DFT results

HSE12s gives a (101̄0)-oriented film of As₂GaY₆ (~14 Å thick, indexed on the ordered crystal's axes, outermost Y replaced by La) a computed band gap E_g of 0.00 eV.
HSE06 gives the (0001) surface of D024 TiPt3 (space group P63/mmc) (15.7 Å film) a computed band gap E_g of 0.00 eV.
HSE06 predicts that Ba4SbBiO (space group I4mm) has a computed band gap E_g of 1.17 eV.
HSEsol gives Ag₃InSn₂ (space group No. 63) a computed band gap E_g of 0.00 eV.
r2SCAN predicts that the AlBaPdSi₂ (100) surface (space group No. 119) (4.3 Å thick layer) has a computed band gap E_g of 0.00 eV.
r²SCAN+D4 gives GaInSrZn₂ (space group No. 44) a computed band gap E_g of 0.00 eV.
When bulk HfO2 (monoclinic, P21/c) is measured, the band gap is 5.8 eV. HSE06@PBE gives the anatase HfO₂ (110) surface (space group No. 141) (8.4 Å thick layer) a computed band gap E_g of 5.48 eV.
HSE06 predicts that Ag₃Pt (space group No. 139) has a computed band gap E_g of 0.00 eV.
LDA predicts that Mn3Zn2Ga2 (space group C2/m) has a computed band gap E_g of 0.00 eV.
r²SCAN+rVV10 gives the CoGeZr (010) surface (space group No. 62) (3.9 Å thick layer) a computed band gap E_g of 0.00 eV.
When Pd2Sb2Sr (P4/nmm) is measured, the band gap is 0 eV (CaBe2Ge2 type, a metal, no gap). LDA gives CaBe2Ge2-type Pd₂Sb₂Sr a computed band gap E_g of 0.00 eV.
HISS predicts that the Ag₈Sn₃ (100) surface (space group No. 12) (13.6 Å thick layer) has a computed band gap E_g of 0.00 eV.
GW (G0W0@r²SCAN) gives a free-standing 2D crystal of AlGaSe₃ (space group No. 36) (2-layer) a computed band gap E_g of 3.28 eV.
PBEsol predicts that the Pt₄Rh₃Ru₂ (100) surface (space group No. 12) (21.8 Å thick layer) has a computed band gap E_g of 0.00 eV.
MS-PBEl gives Cl₆KV₂ (space group No. 162) a computed band gap E_g of 0.00 eV.
HSE06 gives GaReSi (space group No. 129) a computed band gap E_g of 0.73 eV.
PBEsol gives the Au₅Cu₄ (001) surface (space group No. 139) (3.6 Å thick layer) a computed band gap E_g of 0.00 eV.
GAM gives the Ir₅Rh (110) surface (space group No. 38) (5.8 Å thick layer) a computed band gap E_g of 0.00 eV.
vdW-DF3-opt1 gives As₃Ca₃Cu₆P₂Sb (space group No. 157) a computed band gap E_g of 0.00 eV.
HSEsol gives Ge₂Ti₃Zr (space group No. 107) a computed band gap E_g of 0.00 eV.
HSE06 gives a (010)-oriented film of Al₄IrRh (~7 Å thick, indexed on the ordered crystal's axes, outermost Al replaced by Co) a computed band gap E_g of 0.00 eV.
HSE06 gives the NiSbTe (110) surface (space group No. 198) (8.9 Å thick layer) a computed band gap E_g of 0.00 eV.
HSEsol predicts that GaMg₂Rh₃ (space group No. 123) has a computed band gap E_g of 0.00 eV.
r2SCAN predicts that the AuHfIn (110) surface (space group No. 139) (4.8 Å thick layer) has a computed band gap E_g of 0.00 eV.